Simulation summary

1. YCu₄Al₈ (space group Immm), neutral Y antisite on the Al site (Y_Al) (14-fold site), 26-atom cell, μi = μi(pure element): SCAN (remark: doubtful: it includes the strain energy of another functional's geometry) formation energy 1.15 eV
2. InGa2AlO6 (space group R3), neutral Al vacancy, 40-atom cell, from the pure elements: DFT (r2SCAN) formation energy 13.47 eV
3. Ti₃Al₅ (space group Pmmm), neutral Al vacancy (V_Al) (site 2 of 4), 32-atom host supercell, Al-rich regime: DFT-PBEsol formation energy 1.98 eV
4. manganese(II) sulfide (space group I4̄m2), neutral Mn vacancy (V_Mn), +2% biaxial (001) strain, 32-atom supercell, Mn-rich conditions: MACE-MPA-0 (machine-learned potential) (remark: doubtful: it relaxed to a cell whose proportions differ from the given one's by over 8%) formation energy 1.10 eV
5. strontium disulfide (space group I4/mcm), neutral S self-interstitial (Sᵢ), 24-atom host supercell, S-rich regime: DFT (LDA) (remark: doubtful: it includes the strain energy of another functional's geometry) formation energy 0.86 eV
6. B2 MgAu, neutral Au vacancy (V_Au), 32-atom host supercell, Mg-rich regime: DFT-PBE formation energy -0.07 eV
7. In2AsSb (space group P-4m2), neutral Sb vacancy, 32-atom cell, from the pure elements: DFT-PBE (remark: doubtful) formation energy 1.91 eV
8. GeGa2Te4, neutral Ga vacancy (site 1 of 2) in a sheet, 28-atom cell, from the pure elements: DFT-PBE (remark: doubtful: it includes the strain energy of another functional's geometry) formation energy 1.48 eV
9. ordered GeS₀.₅Te₀.₅ (space group Pm), neutral Ge antisite on the Te site (Ge_Te), 32-atom cell, μi = μi(pure element): DFT-PBEsol (remark: doubtful) formation energy 1.01 eV
10. Cu₂FeGeS₄ (space group I4̄2m), neutral Cu vacancy (V_Cu), 32-atom cell, μi = μi(pure element): DFT-PBE (remark: not the ground state) formation energy 0.52 eV
11. zirconium mononitride (space group P6₃/mmc), neutral Zr vacancy (V_Zr), 36-atom host supercell, Zr-rich regime: PET-OMAD-S (machine-learned potential) formation energy 5.26 eV
12. ordered TiSi₀.₇₅Ge₀.₂₅ (space group Fmmm), neutral Si vacancy (V_Si) (next to 4 Si and 8 Ti), 32-atom cell, μi = μi(pure element): DFT-PBE formation energy 2.09 eV
13. TlGaGe₂Te₂ (space group R3m), neutral Te vacancy (V_Te) (next to 3 Tl), 24-atom cell, μi = μi(pure element): PBE+D3(BJ) formation energy 0.86 eV
14. ordered Ge₀.₂₅Si₀.₇₅O₂ (space group P2/m), neutral Si vacancy (V_Si) (site 2 of 2), 48-atom cell, μi = μi(pure element): DFT-PBE (remark: doubtful: it includes the strain energy of another functional's geometry) formation energy 13.69 eV
15. Ge3Si2 (space group R-3m), neutral Ge-on-Si antisite (next to 4 Ge), 30-atom cell, Ge-rich: PET-OMat-S (machine-learned potential) formation energy 0.01 eV
16. corundum-type In2O3 (space group R-3c), neutral H interstitial, 40-atom cell, O-rich: MACE-MPA-0 (machine-learned potential) formation energy 0.23 eV
17. HfZrC2 (space group P4/mmm), neutral Zr vacancy, 32-atom cell, from the pure elements: DFT-PBEsol (remark: doubtful: it includes the strain energy of another functional's geometry) formation energy 9.47 eV
18. alpha-silicon nitride, neutral N vacancy (V_N) (site 2 of 4), 28-atom host supercell, Si-rich regime: DFT-PBEsol formation energy 3.54 eV
19. TiSi2O6 (space group C222), neutral Si vacancy, 36-atom cell, from the pure elements: SevenNet-0 (machine-learned potential) formation energy 13.42 eV
20. In₅NP₂As₂ (space group Cm), neutral In antisite on the As site (In_As) (site 2 of 2), 30-atom cell, μi = μi(pure element): PET-OMat-S+D3(BJ) (machine-learned potential) formation energy 1.82 eV
21. ordered W₀.₅Mo₀.₅N (space group P3m1), neutral B at an interstitial site (Bᵢ), 36-atom cell, μi = μi(pure element): PBE+rVV10L (remark: doubtful: it includes the strain energy of another functional's geometry) formation energy 0.00 eV
22. Na₆O₂BrCl (space group Fm3̄m), neutral Br antisite on the Cl site (Br_Cl), 40-atom cell, μi = μi(pure element): SevenNet-0 (machine-learned potential) formation energy 0.29 eV
23. Ga2AlAs3 (space group Cm), neutral O interstitial, 30-atom cell, from the pure elements: DFT-PBEsol formation energy -1.66 eV
24. RuAl₂ (space group I4/mmm), neutral H at an interstitial site (Hᵢ), 27-atom host supercell, Al-rich regime: LAK (remark: doubtful: it includes the strain energy of another functional's geometry) formation energy 1.31 eV
25. Ga₅P₃AsSb (space group Cm), neutral Ga vacancy (V_Ga) (site 5 of 5), 30-atom cell, μi = μi(pure element): DFT (r2SCAN) (remark: doubtful) formation energy 2.12 eV
26. MnHfO3 (space group R3c), neutral O vacancy, 40-atom cell, from the pure elements: WC (remark: doubtful: it includes the strain energy of another functional's geometry) formation energy 6.21 eV
27. TiSiO4 (space group Pnc2), neutral O vacancy (next to 1 Si and 2 Ti), 24-atom cell, from the pure elements: WC formation energy 5.90 eV
28. Mg₂GaVP₄ (space group I4̄), neutral Ga antisite on the vanadium site (Ga_V), 32-atom cell, μi = μi(pure element): MACE-MPA-0 (machine-learned potential) formation energy -0.09 eV
29. Mo₃ReS₈ (space group Pmm2), neutral S vacancy (V_S) (site 1 of 4), 24-atom cell, μi = μi(pure element): DFT (LDA) (remark: doubtful: it includes the strain energy of another functional's geometry) formation energy 3.53 eV
30. Ti₄CdAlC₂ (space group P6̄m2), neutral Al vacancy (V_Al), 32-atom cell, μi = μi(pure element): MACE-MPA-0 (machine-learned potential) formation energy 2.44 eV
31. tetragonal diplatinum silicide, neutral Si vacancy (V_Si), 24-atom host supercell, Si-rich regime: PET-OMat-S (machine-learned potential) formation energy 2.26 eV
32. CaF2-type PtGa₂, neutral Ga vacancy (V_Ga), 24-atom host supercell, Pt-rich regime: PET-OMat-S (machine-learned potential) formation energy 0.41 eV